First-principles data

We ran r2SCAN+U on MgMnV4O12 [C2] and found that its absolute value of eQV_zz/h at the manganese nucleus is 14.1 MHz and its highest Mn NQR frequency is 3.83 MHz.